First-principles data

formula  symmetry  case  functional  remark  theoretical bandgap energy [eV]
monoclinic Cd3S2Se  P2/m, #10  -2.4% biaxial strain in the (001) plane  DFT (r2SCAN)  doubtful: so small a gap may close between the k-points  0.08